Calculated properties

Task: estimate the r²SCANh result for Cu₈In₇CrSe₈S₈ [C2, no. 5].
Answer: heat of formation -0.6 eV atom⁻¹

Task: estimate the r²SCANh result for ZrTi₃In₂N₂ [P3m1, no. 156].
Answer: heat of formation -1.2 eV atom⁻¹

Task: estimate the r²SCAN result for Ta6C5 [C2/m].
Answer: heat of formation -0.7 eV atom⁻¹

Task: estimate the r²SCAN result for Sc₁₇NbMo₃O₃₆ [P1, no. 1].
Answer: heat of formation -3.5 eV atom⁻¹

Task: estimate the r²SCAN result for LiScO₂ [I4₁/amd, no. 141].
Answer: heat of formation -3.2 eV atom⁻¹

Task: estimate the r²SCANh result for MgHgS2 [P-4m2].
Answer: heat of formation -1.0 eV atom⁻¹

Experimentally, MgCl2 (chlormagnesite, R-3m) has a formation enthalpy of -641.3 kJ/mol (298.15 K).
Q: What does r²SCAN+rVV10 give for β-MgCl2 [P-3m1]?
A: The heat of formation is -2.2 eV atom⁻¹.

Task: estimate the r²SCAN result for Zr₁₈Al₁₈C₂₉S [P31m, no. 157] (NSP calculation).
Answer: heat of formation -0.7 eV atom⁻¹

Q: What does PBEsol give for Zr₅C₃N₂ [R-3m, no. 166]?
A: The heat of formation is -1.4 eV atom⁻¹.

Task: estimate the r²SCAN result for TcIr [P-6m2].
Answer: heat of formation -0.2 eV atom⁻¹

Q: What does r²SCAN give for PdIn₃ [Cmcm, no. 63]?
A: The heat of formation is -0.3 eV atom⁻¹.

Task: estimate the r²SCAN result for Nb₄V₃ [Fmmm, no. 69] (NSP calculation).
Answer: heat of formation 0.0 eV atom⁻¹

Task: estimate the r²SCAN result for NdCu₂Zn₉ [I4₁/amd, no. 141].
Answer: heat of formation -0.3 eV atom⁻¹

Task: estimate the r²SCAN+rVV10 result for AuAsTe [C2/m, no. 12].
Answer: heat of formation 0.0 eV atom⁻¹

Task: estimate the r²SCAN result for SrTi₂Nb₂O₆ [P4/mmm, no. 123].
Answer: heat of formation -2.9 eV atom⁻¹

Q: What does HSE06 give for Ba₂(O₂)F₂ [C2/m, no. 12]?
A: The heat of formation is -3.0 eV atom⁻¹.

Task: estimate the r²SCAN+rVV10 result for Cu₂CrS₄ [P-42m, no. 111].
Answer: heat of formation -0.4 eV atom⁻¹

Task: estimate the r²SCAN result for CaNb3O6 [Immm].
Answer: heat of formation -2.9 eV atom⁻¹

Q: What does r²SCAN give for LaZnC [C2/m, no. 12]?
A: The heat of formation is -0.3 eV atom⁻¹.

Q: What does r²SCAN+rVV10 give for Nb2Te3 [P21/m]?
A: The heat of formation is -0.5 eV atom⁻¹.

Q: What does r²SCAN give for MnFe6Ge6 [P6/mmm]?
A: The heat of formation is 0.0 eV atom⁻¹.

Q: What does r²SCAN+rVV10 give for CrTi7S24 [Cm]?
A: The heat of formation is -1.1 eV atom⁻¹.

Q: What does r²SCAN+rVV10 give for BaAu4Bi12 [Im-3]?
A: The heat of formation is -0.1 eV atom⁻¹.

Task: estimate the r²SCAN result for Ca₇Ge₆ [Pnma, no. 62].
Answer: heat of formation -0.7 eV atom⁻¹